First-principles data

F at a Σ = 11 (113)[1-10] symmetric tilt GB in body-centred cubic Mo (1 solute atom per 0.99 nm²) was studied in r²SCAN (remark: not checked against measurements), where its free-surface segregation energy from a substitutional site in bulk Mo (negative if bound) (solute at its most stable site on either fracture surface) equals -5.99 eV.